Calculated properties

[r²SCAN+rVV10 on r²SCAN geometries] one extra Li atom in carbon-doped silicon oxide (SiCOH) with a 1:3 methyl-to-Si ratio, E_F at midgap (remark: not checked against measurements; the glass is a bond-switching model): equilibrium charge state = 1 e
[HSE06 on r²SCAN geometries] Si (space group Fd-3m), In on Si's site at the perfect screw dislocation, Burgers vector 1/2⟨110⟩, line along ⟨110⟩, core structure: glide set, reconstructed with a double period, one defect per 15.4 Å of line (remark: not checked against measurements): ground-state charge of the core-segregated defect with E_F at the middle of the band gap = -1 e, ground-state charge of the defect in bulk material away from the dislocation, E_F at the middle of the band gap = -1 e, (0/-1) transition level above the bulk valence band maximum for the defect at the dislocation core = 0.41 eV, ε(0/-1) − E_VBM in the bulk = 0.13 eV
[HSE06 on r²SCAN geometries] carbon (space group Fd-3m, No. 227), C vacancy at the perfect 60° dislocation, Burgers vector 1/2⟨110⟩, line along ⟨110⟩, glide plane (111), core structure: glide set, with a 5/7 ring and its core atoms paired along the line, one defect per 10.1 Å of line (remark: not checked against measurements): ground-state charge of the core-segregated defect with E_F at the middle of the band gap = 0.00 e, ground-state charge of the defect in bulk material away from the dislocation, E_F at the middle of the band gap = -1 e, (0/-1) transition level above the bulk valence band maximum for the defect at the dislocation core = 3.67 eV, ε(+2/+1) − E_VBM in the bulk = 0.24 eV, ε(+1/0) − E_VBM in the bulk = 0.75 eV, ε(0/-1) − E_VBM in the bulk = 2.27 eV
[HSE06 on r²SCAN geometries] gallium arsenide (space group F-43m, No. 216), S on As's site at the As core of the 30° Shockley partial, Burgers vector 1/6⟨112⟩, line along ⟨110⟩, glide plane (111), core structure: glide set, with its core atoms paired along the line, one defect per 16.0 Å of line (remark: not checked against measurements): ground-state charge of the core-segregated defect with E_F at the middle of the band gap = -1 e, ground-state charge of the defect in bulk material away from the dislocation, E_F at the middle of the band gap = 1 e
[r²SCAN] Al interstitial in a-SnO2, E_F at midgap (remark: not checked against measurements; a learned potential made the glass): equilibrium charge state = 3 e
[HSE06 on r²SCAN geometries] Ni interstitial in a-Si3N4, E_F at midgap (remark: not checked against measurements; a learned potential made the glass; the guest binds to a flaw of the glass in some cells): equilibrium charge state = 1 e
[r²SCAN] Li interstitial in a-SiO2, E_F at midgap (remark: not checked against measurements; a learned potential made the glass): equilibrium charge state = 1 e
[HSE06 on r²SCAN geometries] Ba interstitial in a-Si3N4, E_F at midgap (remark: not checked against measurements; a learned potential made the glass; no lower charge was tried; the guest binds to a flaw of the glass in some cells): equilibrium charge state = 0.00 e
[r²SCAN] one extra La atom in carbon-doped silicon oxide (SiCOH) with a 1:3 methyl-to-Si ratio, E_F at midgap (remark: not checked against measurements; the glass is a bond-switching model; a higher charge may be more stable): equilibrium charge state = 1 e
[PBEsol on r²SCAN geometries] additional K atom in BPSG containing three B and two P atoms for every 14 Si atoms, E_F at midgap (remark: not checked against measurements; the glass is a bond-switching model): equilibrium charge state = 1 e
[HSE06 on r²SCAN geometries] aluminum nitride (space group P63mc, No. 186), Fe on Al's site at the threading screw (c-type) dislocation, screw dislocation, b = [0001], line parallel to b, lowest-energy core configuration found, 1 defect per 10.0 Å of dislocation length (remark: not checked against measurements): ground-state charge of the core-segregated defect with E_F at the middle of the band gap = 0.00 e, ground-state charge of the defect in bulk material away from the dislocation, E_F at the middle of the band gap = 0.00 e, (0/-1) transition level above the bulk valence band maximum for the defect at the dislocation core = 2.84 eV, (-1/-2) transition level above the bulk valence band maximum for the defect at the dislocation core = 3.90 eV, ε(+1/0) − E_VBM in the bulk = 0.39 eV, ε(0/-1) − E_VBM in the bulk = 3.36 eV
[PBEsol on r²SCAN geometries] additional Cu atom in F-doped silica glass (SiOF) with 7% F, E_F at midgap (remark: not checked against measurements; the glass is a bond-switching model): equilibrium charge state = 1 e
[HSE06 on r²SCAN geometries] gallium interstitial in hydrogenated SiCN glass, 39 at.% hydrogen, E_F at midgap (remark: not checked against measurements; the glass is a bond-switching model): equilibrium charge state = 1 e
[DD-PBE0 on r²SCAN geometries] Ru interstitial in a-Al3O3N, E_F at midgap (remark: not checked against measurements; a learned potential made the glass): equilibrium charge state = 2 e
[PBEsol on r²SCAN geometries] K interstitial in amorphous SiBCN with an H content of 8%, E_F at midgap (remark: not checked against measurements; the glass is a bond-switching model; the guest binds to a flaw of the glass in some cells): equilibrium charge state = 1 e
[HSE06 on r²SCAN geometries] an extra Mg atom in amorphous SiO2 with one OH group to six Si, Fermi level at mid-gap (remark: not checked against measurements; the glass is a bond-switching model): equilibrium charge state = 2 e
[r²SCAN+rVV10 on r²SCAN geometries] Al interstitial in a-Sc2O3, E_F at midgap (remark: not checked against measurements; a learned potential made the glass): equilibrium charge state = 3 e
[r²SCAN] Al_i in Si-rich a-SiN:H with 13 at.% H, E_F at midgap (remark: not checked against measurements; the glass is a bond-switching model): equilibrium charge state = 1 e
[HSE06 on r²SCAN geometries] Mg interstitial in a-Zr2Al2O7, E_F at midgap (remark: not checked against measurements; a learned potential made the glass): equilibrium charge state = 2 e
[r²SCAN] additional Na atom in BPSG containing three B and two P atoms for every 14 Si atoms, E_F at midgap (remark: not checked against measurements; the glass is a bond-switching model): equilibrium charge state = 1 e
[PBEsol on r²SCAN geometries] an extra Ga atom in hydrogenated amorphous silicon carbide (SiC:H) with 42% H, Fermi level at mid-gap (remark: not checked against measurements; the glass is a bond-switching model; no lower charge was tried): equilibrium charge state = 0.00 e
[r²SCAN] an extra Li atom in amorphous Nb2O5, Fermi level at mid-gap (remark: not checked against measurements; a learned potential made the glass): equilibrium charge state = 1 e
[HSE06 on r²SCAN geometries] gallium nitride (space group P63mc, No. 186), Al on Ga's site at the threading edge (a-type) dislocation, Burgers vector 1/3⟨11-20⟩, line along [0001], glide plane (1-100), core structure: 8 ring, one defect per 10.4 Å of line (remark: not checked against measurements): ground-state charge of the core-segregated defect with E_F at the middle of the band gap = 0.00 e, ground-state charge of the defect in bulk material away from the dislocation, E_F at the middle of the band gap = 0.00 e, (0/-1) transition level above the bulk valence band maximum for the defect at the dislocation core = 2.75 eV, (-1/-2) transition level above the bulk valence band maximum for the defect at the dislocation core = 2.79 eV